First-principles data

crystal & system & functional & remark & result \\
\hline
a-HfO$_{2}$ (initially 6.7 OH/nm²) with 1.7 OH/nm² replaced by F & cell area 1.20 nm² & r2SCAN+rVV10 & one patch of a glass that a learned potential made & average Bader charge, before surface modification, on surface Hf atoms that receive 1 added F 2.72 e; mean QTAIM (Bader) atomic charge of surface Hf in the modified surface, 1 added F attached 2.75 e; ⟨d(Hf–O)⟩ of the intact back bonds before modification for surface Hf bonded to 1 of the added F atoms 2.162 Å; mean d(Hf–O) of intact back bonds, post-modification, surface Hf with 1 added F 2.157 Å \\
aqueous-phase hydrolysis of the Ga-O linkage by water in the Ga(OH)F(H$_{2}$O)-OGa(OH)$_{2}$(H$_{2}$O) cluster representing Ga$_{2}$O$_{3}$ & microsolvated by 3 additional waters, hydrolysis in pure water & ωB97M-V/SMD//B3LYP-D4 & this method missed its lab check; includes the metal's uptake of water; the metal may hold too few waters; forms with a further bridge, which can be much lower, were left out & electronic energy of the reactant complex relative to the isolated reactants -72.9 kJ mol⁻¹; ΔE$_{elec}$(TS, Ga–O cleavage) vs. separated reactants -49.8 kJ mol⁻¹; ΔE$_{elec}$ of the product complex vs. separated reactants -61.1 kJ mol⁻¹ \\
aqueous oxidation of the Ge-Si bond of Ge(SiH3)(OH)2-SiH3 (a cluster model of SiGe) by peracetic acid with HF & 3 more explicit waters, c(etchant) = 1 mol/L, etchant preassembled, oxidation in multiple steps & LC-ωPBE-D3(BJ)/SMD//B3LYP-D4 & this method missed its lab check; ωB97M-V's barriers for Ge and SiGe are far above those from measured etch rates & Δ‡G at 25 °C (greatest increase from the reactants or any preceding local minimum) 87.2 kJ mol⁻¹; common logarithm of the transition-state theory (TST) rate per bond per second with 1 molar pre-associated etchant at 25 °C -2.5 \\
free-standing ($\bar{1}$01) slab of monoclinic (P21/c) Hf$_{0.5}$Zr$_{0.5}$O$_{2}$ with 8 cation layers & interleaved Hf and Zr planes, top and bottom surfaces each with 3 NH$_{3}$ adsorbed per 35 Å² cell & r2SCAN+rVV10 & not checked against measurements & effective CN in cation plane 1, numbered from the surface inward and averaged over both faces 6.2; effective CN in cation plane 2, numbered from the surface inward and averaged over both faces 6.8; effective CN in cation plane 3, numbered from the surface inward and averaged over both faces 6.7; effective CN in cation plane 4, numbered from the surface inward and averaged over both faces 6.7 \\